Calculated properties

rev-vdW-DF2 run on Ru(CO)4(ads) on RuAl(100) (Al-term., 5.6 CH3/nm² preadsorbed), 1.07 nm² cell (remark: the layer rearranges into a higher form than its reference, and a lower one may exist) finished: shortest Ru-Al distance (adsorbate Ru, surface Al) = 2.59 angstrom, nearest-neighbour distance from adsorbate Ru to surface Ru = 3.13 angstrom, shortest C-Ru distance (adsorbate C, surface Ru) = 2.03 angstrom, shortest C-Al distance (adsorbate C, surface Al) = 2.13 angstrom, shortest O-Al distance (adsorbate O, surface Al) = 1.89 angstrom, max. Ru-C bond length (adsorbate) = 2.26 angstrom